Simulation summary

* monoclinic ZrO2 (P21/c), vanadium (V, which isn't a vacancy) on Zr's site, charge +2, spin 1/2, about C1 symmetry, nucleus: V with 6 O at 1.71 to 2.35 Å, part of the defect, 2.86 Å from the atom with the most spin: DD-PBE0 on HSE06 geometries (remark: transition-metal guests' couplings missed their lab check; a lower, rearranged state exists) isotropic ⁵¹V hyperfine coupling a -3.35 MHz, axial ⁵¹V hyperfine coupling b (A∥ = a + 2b) 0.99 MHz
* hexagonal InN (P63mc, no. 186), wurtzite-type, stretched along [2-1-10] with transverse and shear stresses relaxed to zero: DFT-r2SCAN true tensile stress (at 1% tensile strain) 1.55 GPa, true tensile stress (at 2.5% tensile strain) 3.79 GPa, true tensile stress (at 5% tensile strain) 7.35 GPa, true tensile stress (at 7.5% tensile strain) 10.6 GPa, true tensile stress (at 10% tensile strain) 13.4 GPa, true tensile stress (at 12.5% tensile strain) 15.9 GPa
* orthorhombic Hf0.5Zr0.5O2(100) on amorphous SiO2, O atom (bonded to 1 Si at 1.61 Å, 1 Zr at 2.17 Å and 1 Hf at 2.49 Å; 2.9 Å from the defect's centre; 0.2 Å into the amorphous SiO2 from the interface) at an O vacancy with added Cl (charge 0; spin moment 1 μB; 0.6 Å into the orthorhombic Hf0.5Zr0.5O2 from the interface) in a stack: r2SCAN ΔSCF on HSE06 geometries (remark: atoms' shifts narrowly missed their lab check; one small model of the interface; the alloy is an ordered stand-in; the mean of any spin-split line; includes this model's interface dipole) core-level O 1s binding-energy shift (relative to the mean line inside the orthorhombic Hf0.5Zr0.5O2 without the defect) 0.51 eV
* amorphous In-Zn-O with In:Zn = 1:3, O atom (neighbours Zn at 1.96 Å (which has 4 O), Zn at 1.97 Å (3 O), Zn at 2.06 Å (5 O), In at 2.18 Å (4 O); 2.49 Å from the defect) at an O vacancy holding one H (charge -1; as H on metal; the missing O was bonded to 1 In and 3 Zn; nearest metals In at 1.7 Å, Zn at 1.9 Å, Zn at 2.0 Å, Zn at 2.2 Å and Zn at 3.1 Å): HSE06 on r2SCAN geometries (remark: such values missed their lab check; a learned potential made the glass; it may ionize in a larger cell; metals trap two of the electrons, and in HSE06 such forms are almost never as stable as charge +1) quadrupole coupling C_Q of ¹⁷O 3.08 MHz, field-gradient asymmetry η 0.54
* reaction chd* → cyclo[CH2CHCHCHCHCH]* + H* on Ru(0001) precovered with 1.3 cod per nm², 1.59 nm² cell, chd: 1,3-cyclohexadiene, cod: 1,5-cyclooctadiene: harmonic transition-state theory on optB88-vdW//rev-vdW-DF2 (remark: the same calculation in rev-vdW-DF2 missed its lab check on clean surfaces' barriers; an adsorbed state may be short-lived; may be too fast, as any rise to the separated fragments isn't counted) log10 of the forward rate constant in s⁻¹ (200 °C) 13.0, log10 of the forward rate constant in s⁻¹ (300 °C) 13.1, log10 of the forward rate constant in s⁻¹ (400 °C) 13.1
* N2O adsorbed on amorphous HfO2 with 6.7 F per nm², molecular adsorption, coverage 0.84 nm⁻²: HSE06-D3//r2SCAN+rVV10 (remark: not checked against measurements; one small patch, and a learned potential made the glass; the surface is metastable, as it has a lower form) adsorption energy (negative if bound) -0.52 eV
* TaAs (I41md), free-standing 1.17 nm thick (001) film, 8 atomic layers, unlike faces with the top one Ta-terminated, with 8.4 F atoms/nm² adsorbed in an ordered layer on the top face: RPBE on rescaled r2SCAN geometries density of states at the Fermi level (per atom of the conductor) 0.410 states/(eV atom)
* clean Ge(001)-(2×1) apart from the reaction site, reaction Si2H5* → SiH(SiH3)* + H* (decomposition of an adsorbed fragment; the group's H moves to a surface Ge atom that is bonded to its site, and its Si atom bonds to a surface Ge atom that is bonded to its site) at neighbouring atoms of two dimers in one row (Ge-Si2H5 and Ge-H), 2.56 nm² surface cell: rev-vdW-DF2//r2SCAN+rVV10 (remark: not checked against measurements) reaction energy (to the product, at the best site found) 0.28 eV
* amorphous In-Zn-O with In:Zn = 1:5, O atom (bonded to 1 In and 3 Zn; 3.21 Å from the defect) at interstitial H (charge +1; as a hydroxyl; nearest metals Zn at 2.4 Å, Zn at 2.6 Å, Zn at 2.6 Å, Zn at 2.8 Å and Zn at 2.9 Å): DFT-r2SCAN (remark: not checked against measurements; a learned potential made the glass; includes a lasting rearrangement of the glass; without the cell's charged background, about 0.2 eV higher per unit of positive charge; with the core hole its sign may differ) initial-state O 1s binding-energy shift (relative to its element's mean in the defect-free film) -0.03 eV, initial-state O 1s binding-energy shift (relative to the same atom without the defect) -0.20 eV
* TiSi (Pnma), Ar migration by the interstitial mechanism: r2SCAN+rVV10 on rescaled r2SCAN geometries (remark: not checked against measurements; the small cell strains the interstitial, raising its energy; the small cell strains the saddle, raising its energy; one hop wasn't confirmed by a DFT saddle, so a barrier may be higher) migration barrier for diffusion along [010] (without zero-point energy) 1.37 eV, migration barrier for diffusion along [010] (with zero-point energy from r2SCAN) 1.36 eV
* bixbyite Y2O3, Hf_Y-Zr_Y associate, charge state 0, at the Y site coordinated by 6 O at 2.25–2.33 Å: DFT-r2SCAN Bader charge of O (one atom 1.3 Å from the defect's centre) -1.40 e, Bader charge of O (one atom 2.6 Å from the defect's centre) -1.44 e, Bader charge of O (mean over 2 atoms 2.7 Å from the defect's centre) -1.44 e, Bader charge of O (mean over 2 atoms 2.8 Å from the defect's centre) -1.45 e, Bader charge of Y (one atom 2.9 Å from the defect's centre) 2.21 e, Bader charge of O (mean over 2 atoms 3.1 Å from the defect's centre) -1.46 e
* orthorhombic IrSi (Pnma, no. 62), Ca_Si: optB86b-vdW on r2SCAN geometries (remark: not checked against measurements; may not be converged with the cell's size) solution energy (against bulk Ca and bulk Si) 2.42 eV
* Rh(CO)2* → Rh(CO)* + CO* on the Al/Rh-terminated RhAl(110) surface with 11.9 preadsorbed Al atoms/nm², surface cell area 1.01 nm²: RPBE//rev-vdW-DF2 (remark: the barrier may be too high, as the path starts above the reactants' lowest state) activation barrier from the adsorbed reactant 1.01 eV, energy of the transition state less that on the clean surface, both relative to the gas -0.18 eV
* 4H-SiC (P63mc) with Cd on 6.25% of the C sites (3.0×10²¹ cm⁻³), periodic array of neutral dopants, site beside 4 Si (hexagonal), at the undoped r2SCAN lattice, site symmetry 3m, no spin-orbit coupling: DFT-r2SCAN (remark: not checked against measurements; the structure may be peculiar to so small a cell; another form is close in energy, and other methods may prefer it; the conduction band edge is ill-defined) shift on doping of the lowest level into which the conduction band edge splits -2.379 eV, spectral weight of the lowest level into which the conduction band edge splits 14 %, shift on doping of the second-lowest level into which the conduction band edge splits 0.345 eV, spectral weight of the second-lowest level into which the conduction band edge splits 50 %, shift on doping of the third-lowest level into which the conduction band edge splits 0.427 eV, spectral weight of the third-lowest level into which the conduction band edge splits 19 %
* InP(110) surface, no adsorbates or surface termination groups, reaction WF6 → WF5* + F* (dissociative adsorption), 1.47 nm² surface cell: transition-state theory on rev-vdW-DF2//r2SCAN+rVV10 (remark: r2SCAN+rVV10 missed its lab check on barriers) log10 of the rate constant of crossing the barrier in s⁻¹ (from the adsorbed state, 300 °C) 5.6, log10 of the rate constant of crossing the barrier in s⁻¹ (from the adsorbed state, 400 °C) 6.7
* adsorbed CH3CHI on Mo(110) with preadsorbed Br at 5.3 atoms/nm², surface cell area 1.12 nm²: RPBE//rev-vdW-DF2 (remark: the same calculation in rev-vdW-DF2 missed its lab check on clean surfaces; an adsorbed state may be short-lived) formation energy (against CH4(g), HI(g) and H2(g)) 3.94 eV
* reaction Ni(dmap)2* → Ni(CH3N(CH3)CH2C(CH3)O)(dmap)* + H* on Al-terminated Ni2Al3(10-11), dmap: 1-dimethylamino-2-propoxide: rev-vdW-DF2 (remark: this method missed its lab check) activation barrier from the adsorbed reactant 1.42 eV, energy of the transition state relative to the gas-phase reactant -3.97 eV
* aqueous-phase scission of the aluminum–oxygen bond in Al(OH)2(H2O)-OAl(OH)2(H2O) (a molecular model for Al2O3) by HCl, explicit solvation by 3 extra waters, 1 molar etchant in preassociated form, bond from metal to entering group formed first: ωB97M-V/SMD//B3LYP-D4 (remark: this method missed its lab check; includes the metal's uptake of water; the metal may hold too few waters; forms with a further bridge, which can be much lower, were left out) electronic energy of the first transition state relative to the separated reactants (Al-Cl forms and H transfer) -108.4 kJ/mol, electronic energy of the product complex relative to the separated reactants -101.5 kJ/mol
* a-InGaZnO (In:Ga:Zn = 3:1:1), In atom (bonded to 5 O at 2.07 to 2.29 Å), quenched, defect-free, sample ID 8: r2SCAN with semicore states (remark: such values missed their lab check, which had only other elements; a learned potential made the glass) quadrupole coupling C_Q of ¹¹⁵In -199 MHz
* initially bare cubic TaN(100), then modified (N replaced by O: 5.2 per nm²), recoil ejection of N from the surface, N knocked outward at 0° to the surface normal, starting 2.38 Å below the highest atom, 4 N-Ta bonds to the substrate, 0.77 nm² supercell at 0 K: r2SCAN molecular dynamics (remark: not checked against measurements; r2SCAN probably overstates the slab's magnetism; it probably has to squeeze past another atom; a weaker kick sends it skimming sideways, and might free it in the end) threshold recoil energy 10.9 eV, ratio of the threshold recoil energy to the frozen-atom removal energy 1.25
* interstitial H near the Si(001)/HfSiO4 interface, 0.6 Å into the Si from interface 1, the upper (001) face of Si against HfSiO4, bonded to 1 O at charge +1, bonded to 2 Hf at charge -1, Fermi level at the VBM of Si, against H2 molecules: DFT-HSE06 (remark: one site in one model; its depth differs with its charge; not checked against measurements) formation energy (charge +1) -0.38 eV, formation energy (charge -1) 1.91 eV
* rhombohedral AlLaO3, N_O-N_O associate, lowest-energy structure taken separately for each charge: DD-r2SCAN (remark: rough, as the host's stress is far from linear; depends on the cell's size; not checked against measurements) lowest principal value of the elastic dipole (positive if it expands the crystal) (charge +4, Fermi level at the valence band top) 22.0 eV, middle principal value of the elastic dipole (positive if it expands the crystal) (charge +4, Fermi level at the valence band top) 25.3 eV, highest principal value of the elastic dipole (positive if it expands the crystal) (charge +4, Fermi level at the valence band top) 30.1 eV
* amorphous SrTiO3, reaction Ti-O + HCl → Ti-Cl + H-O of one molecule with one Ti-O bond, at one 2.12 Å bond picked as typical, with the attacked Ti bonded to 5 O, and the leaving O to 2 Ti and 2 Sr at angles of 97°, 100° and 134° to the bond: PBE0-D3(BJ) on r2SCAN+rVV10 geometries (remark: a learned potential made the glass) computed gap of the cell at Γ (before the molecule comes) 5.50 eV
* bixbyite In2O3 (Ia-3, no. 206), Te_O, M_tot = 1 μ_B at q = +1, M_tot = 0 μ_B at q = 0: HISS (remark: one charge is never the lowest (negative U); such barriers missed their lab check, and real ones can be far lower) classical capture barrier from the configuration-coordinate curves (electron capture at charge +1) 0.01 eV, Marcus capture barrier (electron capture at charge +1) 0.00 eV